Computed values

| Compound | Symmetry | System | Theory | Result |
|---|---|---|---|---|
| NbPt₂Se₄Te₂ | C2/m | - | PBEsol | density 8.464 g/cm³; average nearest-neighbour interatomic distance 2.580 Å; cell parameter a 6.740 Å; unit-cell edge length b 10.99 Å; unit-cell parameter c 5.603 Å; ∠(a, c) of the conventional cell 94.81 deg |
| TaReSe₄ | P-6m2 | - | PBE+D3(BJ) | density 9.289 g/cm³; average nearest-neighbour interatomic distance 2.553 Å; cell parameter a 3.389 Å; unit-cell parameter c 12.27 Å; average Ta-site bond length (6 nearest neighbors) 2.586 Å |
| Ge₂SbAsS₅ | P3m1 | - | rev-vdW-DF2 | density 4.370 g/cm³; average nearest-neighbour interatomic distance 2.645 Å; cell parameter a 3.792 Å; unit-cell parameter c 15.33 Å; average distance from the S site to its first coordination shell 2.701 Å |
| Ba₃Zr₂Te₇ | I4/mmm | - | PBEsol | density 5.712 g/cm³; average nearest-neighbour interatomic distance 2.988 Å; cell parameter a 5.554 Å; unit-cell parameter c 28.04 Å; average distance from the Te site to its first coordination shell 2.816 Å |
| HfSnS₄ | P3m1 | - | r²SCAN+D3(BJ) | density 5.182 g/cm³; average nearest-neighbour interatomic distance 2.551 Å; cell parameter a 3.639 Å; unit-cell parameter c 11.89 Å; average Hf-site bond length (6 nearest neighbors) 2.538 Å |
| Tl4C3 | R-3m | - | PBEsol | density 10.72 g/cm³; average nearest-neighbour interatomic distance 2.306 Å; cell parameter a 3.824 Å; unit-cell parameter c 31.33 Å; average Tl-site bond length (4 nearest neighbors) 2.449 Å |
| NbRu₂Mn | Fm-3m | - | PBE | density 9.787 g/cm³; average nearest-neighbour interatomic distance 2.682 Å; cell parameter a 6.193 Å; average Mn-site bond length (8 nearest neighbors) 2.682 Å |
| MgAgC2 | P-6m2 | at 6 GPa | PBE | density 4.637 g/cm³; average nearest-neighbour interatomic distance 1.970 Å; average C-site bond length (2 nearest neighbors) 1.313 Å |